DFT (LDA) gives Rb2MnFeC6N6 [Fm-3m] (on the lattice of Cs2MnFeC6N6) (remark: doubtful: a control may not isolate what it is meant to, or may not be quite as described) a maximum local spin moment of 4.518 μB.
DFT-PBE gives La$_{5}$Ni$_{2}$Ag$_{2}$In$_{2}$ [No. 55] a maximum local spin moment of 0.000 μB.
DFT-PBEsol predicts that Ce$_{2}$Pt$_{4}$ZnSn$_{3}$ [No. 115] (under biaxial strain of -0.75% in the (110) plane) has a maximum local spin moment of 0.688 μB, an elastic strain energy of 0.351 meV/atom, an average in-plane normal stress (+ tensile, − compressive) of -0.318 GPa, a density of states within about 0.2 eV of the Fermi energy of 2.211 states/eV per atom and a spin polarization near the Fermi level of 68.21 %.
DFT-HSE06 gives Y$_{2}$NiO$_{4}$ [No. 139] (constrained to the La$_{2}$NiO$_{4}$ lattice) a maximum local spin moment of 1.665 μB.
r2SCAN+D3(BJ) predicts that TiVPtS$_{6}$ [No. 8] (under biaxial strain of -2% in the (010) plane) has a maximum local spin moment of 1.181 μB, an elastic strain energy of 5.378 meV/atom and an average in-plane normal stress (+ tensile, − compressive) of -2.266 GPa.
HSE12s gives VNi$_{2}$S$_{6}$ [No. 12] a maximum local spin moment of 1.623 μB.
DFT-HSE06 predicts that Ba$_{2}$IrCuO$_{6}$ [No. 87] (remark: doubtful) has a maximum local spin moment of 1.538 μB.
mBEEF predicts that Cr3Rh13 [Amm2] (at 16 GPa) (remark: doubtful) has a maximum local spin moment of 2.381 μB.
DFT-PBEsol gives MgFeCl$_{6}$ [No. 148] (alternating spin-up and spin-down (0001) planes) a maximum local spin moment of 1.637 μB and a relative energy vs. the run started from ferromagnetic order of -0.80 meV per Fe atom.
DFT-PBEsol predicts that uranium nitride chloride [No. 129] ([001] axis strained uniaxially by +1%) has a maximum local spin moment of 1.547 μB, an elastic strain energy of 0.112 meV/atom and a uniaxial stress (+ tensile, − compressive) of 0.353 GPa.
DFT (LDA) predicts that ScMnAsO [No. 129] (parallel spin alignment) has a maximum local spin moment of 1.491 μB.
PBEsol+U gives NiTaF$_{6}$ [No. 139] a maximum local spin moment of 0.950 μB.
DFT-PBEsol predicts that Pt$_{2}$FeNi$_{2}$Si$_{2}$ [No. 12] (parallel spin alignment) has a maximum local spin moment of 1.815 μB, a density of states within about 0.4 eV of the Fermi energy of 0.759 states/eV per atom and a spin polarization near the Fermi level of -33.68 %.
DFT (LDA) gives MnS6F2 [C2/m] (-3.6% biaxial strain in the (010) plane) a maximum local spin moment of 4.322 μB.
DFT-HSE06 gives FeGe$_{2}$SeTe$_{2}$ [No. 12] (remark: doubtful: the cell's symmetry or starting geometry may have kept it from a lower structure) a maximum local spin moment of 3.433 μB.
MS0 predicts that Ca$_{2}$VInAl$_{2}$S$_{8}$ [No. 111] has a maximum local spin moment of 1.882 μB.